Calculated properties

tetragonal CaSiV (space group P4/nmm, no. 129) by r2SCAN → density of states within about 0.2 eV of the Fermi level 0.659 states/eV per atom
monoclinic HfNb (space group P2$_1$/m, no. 11) by PBEsol → lowest optical phonon at the zone centre (negative if imaginary) 68.76 cm⁻¹
monoclinic La$_3$O$_6$Y (space group Cm, no. 8), -2% biaxial strain in the (001) plane by PBEsol → electron effective mass 1.22 electron masses
trigonal Al$_2$N$_3$Sc (space group P3m1, no. 156) by r2SCAN → lowest optical phonon at the zone centre (negative if imaginary) 79.28 cm⁻¹, mean electronic relative permittivity 5.046, long-wavelength refractive index (mean over directions) 2.246, birefringence (extraordinary less ordinary index) -0.020
rhombohedral Ba$_2$Nb$_2$O$_{12}$SrZr$_2$ (space group R$\bar{3}$m, no. 166) by HSE06@PBE → calculated band gap 4.1 eV
trigonal C$_6$NbSi$_5$ (space group P3m1, no. 156) by PBE → calculated band gap 0.0 eV
cubic F$_6$NbZr (space group Fm$\bar{3}$m, no. 225), +3% biaxial strain in the (001) plane, other dimensions held by PBEsol → density of states within about 0.2 eV of the Fermi level 1.091 states/eV per atom, energy relative to the unstrained cell 23.94 meV/atom, mean in-plane stress, positive in tension 7.114 GPa
cubic Au (space group Fm$\bar{3}$m, no. 225) by PBE → density 18.23 g/cm³, mean distance to the nearest neighbour 2.938 Å, lattice constant a 4.156 Å, mean distance from the Au site to its 12 nearest neighbours 2.938 Å; vs experimental value: density = 19.3 g/cm³ (native gold), a = 4.07 Å (face-centered cubic, 293 K, printed as angstrom, possibly old kX scale)
alpha-NaMnO2 (space group C2/m) by HSE06 (remark: not the ground state) → calculated band gap 3.5 eV
monoclinic CN$_2$NbTa$_2$ (space group Pm, no. 6) by MACE-MPA-0 (machine-learned potential) → formation energy -0.7 eV per atom
monoclinic Ge$_2$Si$_2$Sn (space group Cm, no. 8), +1.5% biaxial strain in the (001) plane, other dimensions held by SevenNet-0 (machine-learned potential) → energy relative to the unstrained cell 4.174 meV/atom, mean in-plane stress, positive in tension 1.768 GPa
orthorhombic Ge$_6$NbTa$_2$ (space group C222, no. 21) by MACE-MPA-0 (machine-learned potential) → volume 16 Å³ per atom